Simulation summary

At the TASK level, interstitial O near the interface of amorphous Al2O3 on amorphous InGa3Zn2O8 (0.2 Å into the amorphous Al2O3 from interface 1, bonded to 1 Ga + 1 O at charge +1, bonded to 2 Ga + 1 Zn at charge -2) (remark: one site in one model; its depth differs with its charge; the same calculation in HSE06 missed its lab check) shows an E_t − E_v (0/-2), a-InGa3Zn2O8 of 1.05 eV.